First-principles data

compound & symmetry & case & functional & remark & calculated minimum direct energy gap [eV] \\
\hline
Sc$_{2}$InGaO$_{6}$ & P$\bar{3}$m1 & (10$\bar{1}$0) slab, thickness t = 11.7 Å & GGA-PBEsol & - & 2.121 \\
Mg2AsCl & R3m & (11-20) surface, 6.5 Å film & GGA-PBEsol & - & 0.640 \\
cubic SrF$_{2}$ & - & (311) slab, thickness t = 10.6 Å & HSE06@PBE & - & 7.406 \\
Sn$_{2}$GeSi & P3m1 & (11$\bar{2}$0) slab, H-terminated 8.6 Å slab & GGA-PBE & - & 0.914 \\
Mg$_{2}$Cl$_{3}$Br & P$\bar{6}$m2 & (11$\bar{2}$0) slab, thickness t = 8.6 Å & GGA-PBEsol & - & 3.163 \\
Ge$_{2}$BiSb$_{3}$Te$_{8}$ & Cm & - & HSE06@PBE & doubtful: the step to a band edge, which was taken from another method's bands, may not hold here & 0.355 \\
InGaSe$_{2}$ & R3m & freestanding sheet, 4-layer stack & DFT-LDA & - & 0.584 \\
PdPtS$_{2}$ & - & (100) slab, t$_{film}$ ≈ 9 Å, surface ∥ parent {101}_tet, Se replacing the outermost S & GGA-PBE & doubtful: the gap is so narrow that the bands may be crossed or inverted & 0.397 \\